Simulation summary

Task: estimate the AK13 result for H at the O position (H_O) (site 3 of 4) in Ag2CuAsO4 (space group P1) (1 out of 16).
Answer: net spin magnetic moment per cell 1 Bohr magnetons and maximum site-projected spin moment 0.585 Bohr magnetons

Task: estimate the r²SCAN+rVV10 result for W substituting for In in chalcopyrite AgInSe2 (space group I-42d) (1 in 8) (remark: doubtful: the moment doesn't fit the electron count, so bands are partly filled on this k-mesh).
Answer: net spin magnetic moment per cell 1.22 Bohr magnetons and maximum site-projected spin moment 0.782 Bohr magnetons

Q: What does DFT (LDA) give for Bi at the Te position (Bi_Te) in Cu2CdGeSe3Te (space group Cm) (1 out of 4) (remark: doubtful)?
A: The net spin magnetic moment per cell is 0.425 Bohr magnetons and the maximum site-projected spin moment is 0.155 Bohr magnetons.

Task: estimate the AM05 result for Si at the vanadium position (Si_V) in Na3VO3S (space group R3c) (1 out of 4).
Answer: net spin magnetic moment per cell 1 Bohr magnetons and maximum site-projected spin moment 0.413 Bohr magnetons

Q: What does vdW-DF2 give for As at the Se position (As_Se) (site 1 of 2) in Hg4SSe3 (space group Pmn21) (1 out of 12) (remark: doubtful)?
A: The net spin magnetic moment per cell is 0.495 Bohr magnetons and the maximum site-projected spin moment is 0.109 Bohr magnetons.

Task: estimate the DFT (PBEsol) result for Ag substituting for Ca in Ca2SnO4 (space group Pbam) (1 in 8).
Answer: net spin magnetic moment per cell 1 Bohr magnetons and maximum site-projected spin moment 0.401 Bohr magnetons

Q: What does r²SCAN+rVV10 give for the neutral Ga self-interstitial (Ga_i) in Zn2Cr3GaSe8 (space group R-3m) (supercell size: 28 atoms) (remark: not the ground state; doubtful: the moment doesn't fit the electron count, so bands are partly filled on this k-mesh)?
A: The net spin magnetic moment per cell is 18.7 Bohr magnetons and the maximum site-projected spin moment is 3.149 Bohr magnetons.

Task: estimate the r²SCAN+rVV10 result for a neutral Sr vacancy in SrAl2S4 (space group Cccm) (28-atom cell).
Answer: net spin magnetic moment per cell 2 Bohr magnetons and maximum site-projected spin moment 0.480 Bohr magnetons

Task: estimate the DFT (r2SCAN) result for a neutral Cd vacancy (site 1 of 2) in CdS (space group P63mc) (32-atom cell).
Answer: net spin magnetic moment per cell 1.994 Bohr magnetons and maximum site-projected spin moment 0.300 Bohr magnetons

Task: estimate the WC result for V substituting for Zr (13-fold site) in Zr3AgZn2 (space group P4/mmm) (1 in 12) (remark: doubtful).
Answer: net spin magnetic moment per cell 1.623 Bohr magnetons

Task: estimate the vdW-DF-cx result for the neutral Ba vacancy (V_Ba) (12-fold site) in Ba2Ta2O7 (space group Cmcm) (supercell size: 44 atoms) (remark: doubtful: the moment doesn't fit the electron count, so bands are partly filled on this k-mesh).
Answer: net spin magnetic moment per cell 1.063 Bohr magnetons and maximum site-projected spin moment 0.100 Bohr magnetons

Task: estimate the DFT (PBEsol) result for Br at the Se position (Br_Se) (site 3 of 4) in wurtz-kesterite Li2ZnGeSe4 (1 out of 16).
Answer: net spin magnetic moment per cell 1 Bohr magnetons and maximum site-projected spin moment 0.212 Bohr magnetons